Simulation summary

Compound; System; Functional; Remark; ¹⁷O quadrupolar coupling constant C_Q [MHz]
a-InGaZnO4 (cooling rate 3 K/ps); "O atom (bonded to 2 In, 1 Ga and 1 Zn; 3.05 Å from the defect) at interstitial H (charge +1; as a hydroxyl; nearest metals Zn at 2.4 Å, In at 2.6 Å, In at 2.7 Å, Zn at 2.9 Å and Zn at 3.0 Å)"; HSE06 on r2SCAN geometries; "such values missed their lab check; a learned potential made the glass"; 1.84